Computed values

formula, space group, system, theory, Ru Mössbauer shift δ (w.r.t. Ru metal) [mm/s], e²qQ for Ru [mm/s], Vzz at the Ru nucleus [×10²¹ V/m²], asymmetry parameter of the electric field gradient at Ru
Ga4Rh2RuY, "R-3m, No. 166", Ru-99 Moessbauer spectrometry, r2SCAN, -0.66, -0.19, -2.44, 0.00
InO6Ru2, "P-3m1, No. 164", Ru-99 Moessbauer spectrometry, r2SCAN, -0.10, 0.61, 7.91, 0.54
Ag2RuSc8, "C2/m, No. 12", Ru-99 Moessbauer spectrometry, r2SCAN, 0.20, -0.70, -8.99, 0.40
GaMnRu2, "P4/mmm, No. 123", Ru-99 Moessbauer spectrometry, r2SCAN, -0.32, -0.15, -1.92, 0.00